First-principles data

formula & space group & case & method & remark & result & observed \\
\hline
ScGaAl2N4 & Cm & - & r²SCAN & - & formation energy per atom -1.41 eV per atom & - \\
Ca$_2$S$_3$Sr & P-3m1 & - & PET-OMAD-S (machine-learned potential) & - & volume per atom 23.7 Å³/atom & - \\
Rb2Au2Se3S & Amm2 & - & r²SCAN+rVV10 & doubtful: it includes the strain energy of another functional's geometry & formation energy per atom -0.71 eV per atom & - \\
Au$_2$C$_8$CsN$_8$Rb$_5$ & P1 & - & GGA-PBEsol & doubtful: the cell isn't fully relaxed & volume per atom 22.5 Å³/atom & - \\
C$_2$NbSi & R3m & - & PET-OMAD-S (machine-learned potential) & without LO-TO splitting & top zone-centre optical mode 720 cm-1 & - \\
AuGa$_2$Mg$_4$Pt$_3$ & C2 & biaxially strained by +1% in the (001) plane & GGA-PBEsol & without LO-TO splitting & top zone-centre optical mode 285 cm-1 & - \\
ordered Sr$_{0.5}$Ca$_{0.5}$Sb$_2$ & P-1 & +1% equibiaxial strain in (001), other strain components zero & PET-OMat-S (machine-learned potential) & - & E$_{strained}$ − E$_{unstrained}$ 1.674 meV per atom; direction-averaged in-plane stress σ$_{ip}$ (positive for tension) 0.840 GPa & - \\
AlB$_4$N$_5$ & R3m & biaxially strained by -0.5% in the (0001) plane & HSE & - & computed minimum vertical band gap 5.456 eV & - \\
TiRu2PtAl2 & Cmmm & - & r²SCAN & - & volumetric mass density 9.925 g/cm³; ⟨d$_{NN}$⟩ 2.591 angstrom; unit-cell parameter a 4.280 angstrom; lattice constant b 12.52 angstrom; cell parameter along the c axis 3.117 angstrom; mean distance between the platinum site and the 8 closest atoms 2.650 angstrom & - \\
Al$_2$As$_3$B & P3m1 & under uniaxial strain of +1% in the [0001] direction, other dimensions fixed & MS2 & - & E$_{strained}$ − E$_{unstrained}$ 1.242 meV per atom; applied uniaxial stress (σ > 0 for tension) 2.038 GPa & - \\
Cd$_2$SSe$_2$TeZn$_2$ & Amm2 & - & r²SCAN & - & volume per atom 26.3 Å³/atom & - \\
BeSe (beryllium selenide) & P4$_2$/mnm & +2% axial strain in the [001] direction & TASK & - & computed band gap 4.26 eV & unstrained BeSe (F-43m): band gap 4.2 eV \\
ordered Ba$_{0.5}$Ca$_{0.5}$S & R-3m & - & r²SCAN-L & - & computed minimum vertical band gap 2.765 eV & - \\
CdSnO$_3$ (cadmium metastannate) & Cmcm & at the lattice parameters of SrSnO$_3$ & SevenNet-0 (machine-learned potential) & without LO-TO splitting & top zone-centre optical mode 545 cm-1 & - \\
La$_3$LuNa$_4$O$_4$ & I4mm & - & r²SCAN & without LO-TO splitting & top zone-centre optical mode 526 cm-1 & - \\
AuLi$_2$PSe$_4$ & I-42m & - & PBEsol+D4 & - & formation energy per atom -0.43 eV per atom & - \\
Al$_3$InP$_3$Sb & P3m1 & - & DFT-LDA & - & K$_0$ 73 GPa & - \\
Cl$_6$Cs$_2$IrLi & P-3m1 & - & mBJ & doubtful & orientationally averaged effective hole mass (harmonic average) 4.029 m_e & - \\
L10 NiFe & P4/mmm & +1% biaxial strain in the (110) plane & HSE03 & - & DOS near E$_F$ (about ±0.2 eV) 0.355 states/eV per atom; spin polarisation near the Fermi level -38.21 %; largest local magnetic moment (spin contribution) 3.426 Bohr magnetons; E$_{strained}$ − E$_{unstrained}$ 13.37 meV per atom; direction-averaged in-plane stress σ$_{ip}$ (positive for tension) 3.678 GPa & unstrained Fe0.5Ni0.5 (alloy, Fm-3m): ordered moment 2.54 μB (single crystal, for Fe, 300 K, disordered, neutron scattering) \\
AlBiSe & P2$_1$/m & - & SCAN & - & computed minimum vertical band gap 0.784 eV & - \\
NaS & C2/m & - & vdW-DF-cx & - & computed minimum vertical band gap 1.291 eV & - \\
CaGaIr$_2$Y & Imm2 & +4.5% shear deformation between [001] and [100] & r²SCAN & - & DOS near E$_F$ (about ±0.2 eV) 0.524 states/eV per atom; E$_{strained}$ − E$_{unstrained}$ 5.961 meV per atom; τ 2.086 GPa & - \\
GdOSe$_2$Te & P4/nmm & - & PBEsol+SOC & - & DOS near E$_F$ (about ±0.2 eV) 0.144 states/eV per atom; largest local magnetic moment (spin contribution) 6.732 Bohr magnetons; maximum magnitude of the site-projected orbital moment 0.022 Bohr magnetons & - \\
Ca$_3$O$_6$Sc$_2$ & I4/mmm & - & HSE & - & computed minimum vertical band gap 4.413 eV; orientationally averaged effective hole mass (harmonic average) 1.185 m_e & - \\